Task: estimate the r2SCAN result for MgPtO₃ (C2/m).
Answer: lattice thermal conductivity along the most conductive direction at 300 K (BTE, r2SCAN) 13.80 W/(m·K)

Task: estimate the r2SCAN result for CuAu-ordered CuAlSe2 (P-4m2) (temperature: 300).
Answer: lattice thermal conductivity along the most conductive direction at 300 K (BTE, r2SCAN) 8.79 W/(m·K), κL (avg., isotopically pure, 300 K, r2SCAN-BTE) 8.23 W/(m·K), r2SCAN four-phonon scattering fraction for heat-carrying modes at 300 K 17 %, MFP below which phonons contribute 50% of κ_lat at 300 K (r²SCAN, BTE) 97.6 nm, κ_lat along the a axis at 300 K from the phonon Boltzmann equation in r2SCAN 8.79 W/(m·K) and component of the lattice thermal conductivity tensor along b at 300 K (DFT-r2SCAN, BTE) 8.79 W/(m·K)

Task: estimate the r²SCAN+rVV10 result for MgBe₂S₃ (Cc) (temperature: 300).
Answer: lattice thermal conductivity along the most conductive direction at 300 K (BTE, r2SCAN) 24.40 W/(m·K), κL (avg., isotopically pure, 300 K, r2SCAN-BTE) 23.78 W/(m·K), 4-phonon to total scattering rate ratio for heat-carrying modes (phonon BTE, r2SCAN, 300 K) 4.7 %, MFP below which phonons contribute 50% of κ_lat at 300 K (r²SCAN, BTE) 130.2 nm, κ_lat along the a axis at 300 K from the phonon Boltzmann equation in r2SCAN 23.98 W/(m·K) and component of the lattice thermal conductivity tensor along b at 300 K (DFT-r2SCAN, BTE) 22.20 W/(m·K)

Task: estimate the r2SCAN result for sulvanite-type Cu3VTe4 (P-43m) (temperature: 300).
Answer: lattice thermal conductivity along the most conductive direction at 300 K (BTE, r2SCAN) 6.44 W/(m·K), κL (avg., isotopically pure, 300 K, r2SCAN-BTE) 6.58 W/(m·K), 4-phonon to total scattering rate ratio for heat-carrying modes (phonon BTE, r2SCAN, 300 K) 12.3 %, MFP below which phonons contribute 50% of κ_lat at 300 K (r²SCAN, BTE) 102.3 nm, κ_lat along the a axis at 300 K from the phonon Boltzmann equation in r2SCAN 6.44 W/(m·K) and component of the lattice thermal conductivity tensor along b at 300 K (DFT-r2SCAN, BTE) 6.44 W/(m·K)

Q: What does r2SCAN give for eta-aluminium trifluoride (temperature: 300, grain: 20)?
A: The lattice thermal conductivity along the most conductive direction at 300 K (BTE, r2SCAN) is 14.01 W/(m·K), the κL (avg., isotopically pure, 300 K, r2SCAN-BTE) is 14.01 W/(m·K), the 4-phonon to total scattering rate ratio for heat-carrying modes (phonon BTE, r2SCAN, 300 K) is 3.9 %, the MFP below which phonons contribute 50% of κ_lat at 300 K (r²SCAN, BTE) is 48.1 nm, the κ_lat along the a axis at 300 K from the phonon Boltzmann equation in r2SCAN is 14.01 W/(m·K) and the component of the lattice thermal conductivity tensor along b at 300 K (DFT-r2SCAN, BTE) is 14.01 W/(m·K).
Experimentally, AlF3 (phase not stated) has a thermal conductivity of 0.31 W/(m K) (cross-plane, 0.194-0.544 um film on sapphire).

Task: estimate the r²SCAN+rVV10 result for Cd2AsI (I-42d) (temperature: 300).
Answer: lattice thermal conductivity along the most conductive direction at 300 K (BTE, r2SCAN) 0.72 W/(m·K), κL (avg., isotopically pure, 300 K, r2SCAN-BTE) 0.69 W/(m·K), 4-phonon to total scattering rate ratio for heat-carrying modes (phonon BTE, r2SCAN, 300 K) 40.7 %, MFP below which phonons contribute 50% of κ_lat at 300 K (r²SCAN, BTE) 17.7 nm, κ_lat along the a axis at 300 K from the phonon Boltzmann equation in r2SCAN 0.67 W/(m·K) and component of the lattice thermal conductivity tensor along b at 300 K (DFT-r2SCAN, BTE) 0.67 W/(m·K)

Task: estimate the r²SCAN+rVV10 result for CuBe₂BS₄ (Pnma).
Answer: lattice thermal conductivity along the most conductive direction at 300 K (BTE, r2SCAN) 5.42 W/(m·K)

Task: estimate the r2SCAN result for Zn2BiSb3 (P21/c).
Answer: lattice thermal conductivity along the most conductive direction at 300 K (BTE, r2SCAN) 6.11 W/(m·K)

Q: What does r²SCAN+rVV10 give for LiNbMoS₄ (P2/m) (temperature: 300)?
A: The lattice thermal conductivity along the most conductive direction at 300 K (BTE, r2SCAN) is 32.25 W/(m·K), the κL (avg., isotopically pure, 300 K, r2SCAN-BTE) is 22.47 W/(m·K), the 4-phonon to total scattering rate ratio for heat-carrying modes (phonon BTE, r2SCAN, 300 K) is 3.3 %, the MFP below which phonons contribute 50% of κ_lat at 300 K (r²SCAN, BTE) is 64.3 nm, the κ_lat along the a axis at 300 K from the phonon Boltzmann equation in r2SCAN is 29.50 W/(m·K) and the component of the lattice thermal conductivity tensor along b at 300 K (DFT-r2SCAN, BTE) is 32.25 W/(m·K).

Task: estimate the r²SCAN+rVV10 result for Cu₄MgNb₂Te₈ (I4̄2m).
Answer: lattice thermal conductivity along the most conductive direction at 300 K (BTE, r2SCAN) 4.40 W/(m·K)

Task: estimate the r2SCAN result for ZnNi₂O₃ (P3̄m1) (temperature: 300) (remark: without scattering by spins).
Answer: lattice thermal conductivity along the most conductive direction at 300 K (BTE, r2SCAN) 13.61 W/(m·K), κL (avg., isotopically pure, 300 K, r2SCAN-BTE) 13.74 W/(m·K), κ_lat along the a axis at 300 K from the phonon Boltzmann equation in r2SCAN 13.61 W/(m·K), component of the lattice thermal conductivity tensor along b at 300 K (DFT-r2SCAN, BTE) 13.61 W/(m·K) and c-axis phonon thermal conductivity κph at T = 300 K (Boltzmann transport equation, r²SCAN meta-GGA) 13.02 W/(m·K)

Q: What does r²SCAN+rVV10 give for ordered GeAs₁.₅P₀.₅ (Cm) (temperature: 300)?
A: The lattice thermal conductivity along the most conductive direction at 300 K (BTE, r2SCAN) is 18.21 W/(m·K), the κL (avg., isotopically pure, 300 K, r2SCAN-BTE) is 13.15 W/(m·K), the 4-phonon to total scattering rate ratio for heat-carrying modes (phonon BTE, r2SCAN, 300 K) is 6.8 %, the MFP below which phonons contribute 50% of κ_lat at 300 K (r²SCAN, BTE) is 212.3 nm, the κ_lat along the a axis at 300 K from the phonon Boltzmann equation in r2SCAN is 18.21 W/(m·K) and the component of the lattice thermal conductivity tensor along b at 300 K (DFT-r2SCAN, BTE) is 16.81 W/(m·K).

Task: estimate the r2SCAN result for calcium metaborate(I) (temperature: 300).
Answer: lattice thermal conductivity along the most conductive direction at 300 K (BTE, r2SCAN) 8.24 W/(m·K), κL (avg., isotopically pure, 300 K, r2SCAN-BTE) 4.48 W/(m·K), 4-phonon to total scattering rate ratio for heat-carrying modes (phonon BTE, r2SCAN, 300 K) 19.5 %, MFP below which phonons contribute 50% of κ_lat at 300 K (r²SCAN, BTE) 4.9 nm, κ_lat along the a axis at 300 K from the phonon Boltzmann equation in r2SCAN 2.48 W/(m·K) and component of the lattice thermal conductivity tensor along b at 300 K (DFT-r2SCAN, BTE) 8.24 W/(m·K)

Task: estimate the r²SCAN+rVV10 result for RbNdTe₂ (R3̄m) (temperature: 300).
Answer: lattice thermal conductivity along the most conductive direction at 300 K (BTE, r2SCAN) 2.89 W/(m·K), κL (avg., isotopically pure, 300 K, r2SCAN-BTE) 2.61 W/(m·K), relative weight of four-phonon processes in the scattering of heat-conducting phonons at 300 K from r2SCAN with van der Waals interactions 12 %, MFP below which phonons contribute 50% of κ_lat at 300 K (r²SCAN, BTE) 16.1 nm, κ_lat along the a axis at 300 K from the phonon Boltzmann equation in r2SCAN 2.89 W/(m·K) and component of the lattice thermal conductivity tensor along b at 300 K (DFT-r2SCAN, BTE) 2.89 W/(m·K)

Q: What does r²SCAN+rVV10 give for Sr₃SnI₂ (C2/c)?
A: The lattice thermal conductivity along the most conductive direction at 300 K (BTE, r2SCAN) is 1.10 W/(m·K).

Q: What does r²SCAN+rVV10 give for PdSeS (P2₁2₁2₁) (temperature: 300)?
A: The lattice thermal conductivity along the most conductive direction at 300 K (BTE, r2SCAN) is 19.58 W/(m·K), the κL (avg., isotopically pure, 300 K, r2SCAN-BTE) is 13.06 W/(m·K), the 4-phonon to total scattering rate ratio for heat-carrying modes (phonon BTE, r2SCAN, 300 K) is 11.7 %, the MFP below which phonons contribute 50% of κ_lat at 300 K (r²SCAN, BTE) is 80.0 nm, the κ_lat along the a axis at 300 K from the phonon Boltzmann equation in r2SCAN is 16.16 W/(m·K) and the component of the lattice thermal conductivity tensor along b at 300 K (DFT-r2SCAN, BTE) is 19.58 W/(m·K).

Task: estimate the r2SCAN result for Mg₂Ta₂V₂O₉ (P3̄c1) (temperature: 300) (remark: without scattering by spins).
Answer: lattice thermal conductivity along the most conductive direction at 300 K (BTE, r2SCAN) 7.35 W/(m·K), κL (avg., isotopically pure, 300 K, r2SCAN-BTE) 7.31 W/(m·K), κ_lat along the a axis at 300 K from the phonon Boltzmann equation in r2SCAN 7.19 W/(m·K), component of the lattice thermal conductivity tensor along b at 300 K (DFT-r2SCAN, BTE) 7.19 W/(m·K) and c-axis phonon thermal conductivity κph at T = 300 K (Boltzmann transport equation, r²SCAN meta-GGA) 7.35 W/(m·K)

Q: What does r²SCAN+rVV10 give for Al₂BiSb (I4̄2d)?
A: The lattice thermal conductivity along the most conductive direction at 300 K (BTE, r2SCAN) is 19.00 W/(m·K).

Task: estimate the r2SCAN result for CaTiTaVCo₂RuSb₄ (R3m) (temperature: 300).
Answer: lattice thermal conductivity along the most conductive direction at 300 K (BTE, r2SCAN) 8.72 W/(m·K), κL (avg., isotopically pure, 300 K, r2SCAN-BTE) 6.98 W/(m·K), 4-phonon to total scattering rate ratio for heat-carrying modes (phonon BTE, r2SCAN, 300 K) 3.6 %, MFP below which phonons contribute 50% of κ_lat at 300 K (r²SCAN, BTE) 44.5 nm, κ_lat along the a axis at 300 K from the phonon Boltzmann equation in r2SCAN 8.72 W/(m·K) and component of the lattice thermal conductivity tensor along b at 300 K (DFT-r2SCAN, BTE) 8.72 W/(m·K)

Task: estimate the r²SCAN+rVV10 result for Nb2SiTe4 (P-1).
Answer: lattice thermal conductivity along the most conductive direction at 300 K (BTE, r2SCAN) 18.59 W/(m·K)

Q: What does r2SCAN give for ScTi₄Ni₄CuGe₅ (Imm2) (temperature: 300)?
A: The lattice thermal conductivity along the most conductive direction at 300 K (BTE, r2SCAN) is 17.15 W/(m·K), the κL (avg., isotopically pure, 300 K, r2SCAN-BTE) is 16.20 W/(m·K), the 4-phonon to total scattering rate ratio for heat-carrying modes (phonon BTE, r2SCAN, 300 K) is 3.5 %, the MFP below which phonons contribute 50% of κ_lat at 300 K (r²SCAN, BTE) is 47.9 nm, the κ_lat along the a axis at 300 K from the phonon Boltzmann equation in r2SCAN is 16.89 W/(m·K) and the component of the lattice thermal conductivity tensor along b at 300 K (DFT-r2SCAN, BTE) is 17.15 W/(m·K).

Task: estimate the r²SCAN+rVV10 result for Mg₂SnS₄ (Cmmm) (temperature: 300).
Answer: lattice thermal conductivity along the most conductive direction at 300 K (BTE, r2SCAN) 7.93 W/(m·K), κL (avg., isotopically pure, 300 K, r2SCAN-BTE) 5.31 W/(m·K), 4-phonon to total scattering rate ratio for heat-carrying modes (phonon BTE, r2SCAN, 300 K) 5.9 %, MFP below which phonons contribute 50% of κ_lat at 300 K (r²SCAN, BTE) 19.6 nm, κ_lat along the a axis at 300 K from the phonon Boltzmann equation in r2SCAN 3.85 W/(m·K) and component of the lattice thermal conductivity tensor along b at 300 K (DFT-r2SCAN, BTE) 3.83 W/(m·K)

Task: estimate the r2SCAN result for Cs₂ZnTe₂ (Ibam) (temperature: 300).
Answer: lattice thermal conductivity along the most conductive direction at 300 K (BTE, r2SCAN) 1.22 W/(m·K), κL (avg., isotopically pure, 300 K, r2SCAN-BTE) 0.72 W/(m·K), 4-phonon to total scattering rate ratio for heat-carrying modes (phonon BTE, r2SCAN, 300 K) 10.1 %, MFP below which phonons contribute 50% of κ_lat at 300 K (r²SCAN, BTE) 18.3 nm, κ_lat along the a axis at 300 K from the phonon Boltzmann equation in r2SCAN 0.54 W/(m·K) and component of the lattice thermal conductivity tensor along b at 300 K (DFT-r2SCAN, BTE) 0.40 W/(m·K)

Q: What does r²SCAN+rVV10 give for ZnInNS (Pmn21) (temperature: 300, grain: 20)?
A: The lattice thermal conductivity along the most conductive direction at 300 K (BTE, r2SCAN) is 31.30 W/(m·K), the κL (avg., isotopically pure, 300 K, r2SCAN-BTE) is 26.95 W/(m·K), the 4-phonon to total scattering rate ratio for heat-carrying modes (phonon BTE, r2SCAN, 300 K) is 10.1 %, the MFP below which phonons contribute 50% of κ_lat at 300 K (r²SCAN, BTE) is 217.9 nm, the κ_lat along the a axis at 300 K from the phonon Boltzmann equation in r2SCAN is 31.30 W/(m·K) and the component of the lattice thermal conductivity tensor along b at 300 K (DFT-r2SCAN, BTE) is 22.00 W/(m·K).